* thermal ALD of Ir on Ir(111) from IrCl(CO)3, then O3, doses: 10 Pa for 2 s then 100 Pa for 10 s, with 5 s purges: a mean-field microkinetic model on RPBE//rev-vdW-DF2 (worse than guessing on published processes) (remark: this model missed its lab check; the model has no sink for the precursor's carbon, so any that stays limits growth; saturation is unsure, as dense layers rebuild the surface; etching; that may be false, as this functional puts deposition too far uphill; etching may be this functional's error) net areal density of Ir atoms added per cycle at 200 °C -0.17 atoms/nm², net areal density of Ir atoms added per cycle at 300 °C -5.3e+06 atoms/nm², net areal density of Ir atoms added per cycle at 400 °C -4.9e+06 atoms/nm²
* thermally activated ALD of IrSi using IrH(PF3)4/SiH2I2 cycles on IrSi(011) terminated by silicon (cell edges b < a < c), doses: 10 Pa for 2 s then 100 Pa for 10 s, with 5 s purges: a mean-field microkinetic model on RPBE//rev-vdW-DF2 (worse than guessing on published processes) (remark: this model missed its lab check; growth from the precursor alone may be false; saturation is unsure, as dense layers rebuild the surface; no growth of IrSi; that may be false, as this functional puts deposition too far uphill; not yet steady) net areal density of Ir atoms added per cycle at 100 °C 0.00 atoms/nm², net areal density of Si atoms added per cycle at 100 °C 0.012 atoms/nm², net areal density of Ir atoms added per cycle at 200 °C 0.00 atoms/nm², net areal density of Si atoms added per cycle at 200 °C 0.013 atoms/nm²